Calculated properties

Q: What does hybrid DFT (HSE06) give for BiZrO₄ (P1̄, #2)?
A: The formation enthalpy is -2.21 eV atom⁻¹.

Task: estimate the DFT (r2SCAN) result for Cu4ZrTe4 (I-42m).
Answer: formation enthalpy -0.39 eV atom⁻¹

Q: What does DFT-PBEsol give for PbCu₂SiS₄ (P3₂21, #154)?
A: The formation enthalpy is -0.50 eV atom⁻¹.

Task: estimate the DFT (r2SCAN) result for RuNbO4 (C2/m).
Answer: formation enthalpy -2.06 eV atom⁻¹

Q: What does r2SCANh give for Ca₈YIn₁₅O₃₂ (R3̄m, #166)?
A: The formation enthalpy is -2.33 eV atom⁻¹.

Task: estimate the DFT (r2SCAN) result for GaZr7N8 (Fm-3m).
Answer: formation enthalpy -1.63 eV atom⁻¹

Task: estimate the r2SCAN+rVV10 result for CaCdO₂ (P4/mmm, #123).
Answer: formation enthalpy -2.31 eV atom⁻¹

Q: What does DFT (r2SCAN) give for V₃AsN (Cmcm, #63)?
A: The formation enthalpy is -0.86 eV atom⁻¹.

Q: What does r2SCAN+rVV10 give for Li₆V₂O₇ (P1̄, #2)?
A: The formation enthalpy is -2.44 eV atom⁻¹.

Task: estimate the r2SCAN+rVV10 result for Ag₂MgGeSe₄ (I4̄, #82).
Answer: formation enthalpy -0.52 eV atom⁻¹

Task: estimate the r2SCANh result for Ag24TaP7Se32 (Cm).
Answer: formation enthalpy -0.23 eV atom⁻¹

Q: What does DFT (r2SCAN) give for Gd₅Ni₂Bi (I4/mcm, #140)?
A: The formation enthalpy is -0.45 eV atom⁻¹.